Computed values

4H-SiC, phosphorus incorporated on the carbon sublattice paired with an interstitial hydrogen atom, 4H polytype, charge +1, spin 1/2, on the hexagonal site of C, about Cs symmetry, nucleus: Si with 4 C at 1.87 to 1.89 Å, 4.08 Å from the atom with the most spin, mean of 2 alike / DD-PBE0 on HSE06 geometries (remark: this charge is never the stable one; the isotropic part lacks core polarization) / isotropic ²⁹Si hyperfine coupling a: -15.7 MHz / axial ²⁹Si hyperfine coupling b (A∥ = a + 2b): -1.63 MHz
diamond cubic Si (Fd-3m), Sb on Si's site next to Zn on Si's site, charge 0, spin 1/2, about Cs symmetry, nucleus: Si with 3 Si at 2.33 to 2.36 Å and 1 Zn at 2.40 Å, with the most spin, mean of 2 alike / r²SCAN on HSE06 geometries (remark: probably depends on the cell's size; the isotropic part lacks core polarization) / isotropic ²⁹Si hyperfine coupling a: -53.0 MHz / axial ²⁹Si hyperfine coupling b (A∥ = a + 2b): -18.2 MHz
beta-Si3N4 (#176), interstitial hydrogen atom, charge 0, spin 1/2, about C3h symmetry, nucleus: Si with 4 N at 1.73 to 1.74 Å, 2.68 Å from the atom with the most spin, mean of 3 alike / PBEsol on HSE06 geometries (remark: this charge is never the stable one; the isotropic part lacks core polarization) / isotropic ²⁹Si hyperfine coupling a: -2.38 MHz / axial ²⁹Si hyperfine coupling b (A∥ = a + 2b): -0.51 MHz
α-quartz SiO2, carbon incorporated on the silicon sublattice paired with nitrogen incorporated on the oxygen sublattice, charge 0, spin 1/2, about C1 symmetry, nucleus: Si with 3 O at 1.61 to 1.62 Å and 1 N at 1.74 Å, 1.74 Å from the atom with the most spin / PBEsol on HSE06 geometries (remark: the isotropic part lacks core polarization) / isotropic ²⁹Si hyperfine coupling a: 34.6 MHz / axial ²⁹Si hyperfine coupling b (A∥ = a + 2b): -0.95 MHz
sinoite (Si2N2O), vacancy on the oxygen sublattice paired with a vacancy on the silicon sublattice, charge -1, spin 1/2, about C1 symmetry, nucleus: Si with 1 O at 1.64 Å and 3 N at 1.69 to 1.76 Å, 1.69 Å from the atom with the most spin / DD-PBE0 on HSE06 geometries (remark: the isotropic part lacks core polarization) / isotropic ²⁹Si hyperfine coupling a: 34.5 MHz / axial ²⁹Si hyperfine coupling b (A∥ = a + 2b): -2.39 MHz
monoclinic HfO2, nitrogen incorporated on the oxygen sublattice paired with silicon incorporated on the hafnium sublattice, charge 0, spin 1/2, on the O site with 4 Hf at a mean 2.20 Å, about C1 symmetry, nucleus: Si with 3 O at 1.65 to 1.71 Å and 1 N at 1.77 Å, part of the defect, 1.77 Å from the atom with the most spin / DD-PBE0 on HSE06 geometries (remark: this charge is never the stable one; the isotropic part lacks core polarization) / isotropic ²⁹Si hyperfine coupling a: 39.0 MHz / axial ²⁹Si hyperfine coupling b (A∥ = a + 2b): 0.94 MHz
InGaZnO4 (P2/m), N on O's site next to Si on Ga's site, Ga and Zn ordered in rows, charge +1, spin 1/2, on the O site with 2 Ga and 2 Zn at a mean 2.03 Å, about C1 symmetry, nucleus: Si with 3 O at 1.64 to 1.69 Å and 1 N at 1.76 Å, part of the defect, 1.76 Å from the atom with the most spin / r²SCAN on HSE06 geometries (remark: the isotropic part lacks core polarization) / isotropic ²⁹Si hyperfine coupling a: 35.2 MHz / axial ²⁹Si hyperfine coupling b (A∥ = a + 2b): -0.38 MHz